First-principles data

We ran r²SCAN+rVV10 on CaGa2AlAs3 (space group R3m, no. 160) and found that its volume is 23 Å³/atom.
When TlGeCl3 (space group Pna2_1, no. 33) is calculated with r²SCAN+rVV10, the volume is 29 Å³/atom.